Calculated properties

TiAg2Al9 (P4/mmm), neutral aluminum vacancy (site 1 of 4), periodic cell with 48 atoms / r²SCAN+D3(BJ) / density of states within about 0.4 eV of the Fermi level 0.376 states/eV per atom